DFT results

HSE06 hybrid DFT predicts that S adatom defect on a suspended 1T-HfS2 monolayer (remark: one charge is never the lowest in HSE06 (negative U); such values missed their lab check) has a (+2/+1) CTL above the VBM of 0.31 eV, a (+2/+1) CTL below the CBM of 1.88 eV, a position of the +2/+1 defect transition level relative to E_vac of -6.75 eV, a (+1/0) CTL above the VBM of 0.09 eV, a (+1/0) CTL below the CBM of 2.09 eV and a position of the +1/0 defect transition level relative to E_vac of -6.96 eV.
r2SCAN+rVV10 gives an inhibitor layer of pyridine (bound by pyridine + H* → C5H6N*) on amorphous WO3 slab with a surface OH density of 4.1 per nm², modeling the native oxide on tungsten (1.46 nm² supercell) (remark: this method missed its lab check on layers' densities and losses; one patch of a glass that a learned potential made; this layer may not form) a differential adsorption reaction energy per molecule, 0 → 0.7 molecules/nm² (negative = exothermic) of -1.38 eV.
HSE06 on r2SCAN geometries predicts that an O atom (bonded to 1 In, 2 Ga and 1 Zn; 3.07 Å from the defect) at interstitial H (charge +1; as a hydroxyl; nearest metals Zn at 2.4 Å, Ga at 2.6 Å, Ga at 2.6 Å, In at 3.1 Å and Zn at 3.2 Å) in low-density non-crystalline InGaZnO4 (mass density 5.53 g/cm³) (remark: such values missed their lab check; a learned potential made the glass) has a ¹⁷O quadrupolar coupling constant C_Q of -3.06 MHz.
DFT (PBEsol) predicts that the band of the Si-Si stretch of SiH2 bonded to two Si (mixed with the Si-Si stretch of SiH3 bonded to Si; motion of the slab's own bonds; one mode per cell) at the reacting site before the step Si2H5* → SiH* + SiH4(g) (at two bonded surface atoms (Si-Si2H5 and Si-H)) on otherwise H-covered Si(110) (1.3 nm² cell) has an average bond length for the stretching mode of 2.352 Å.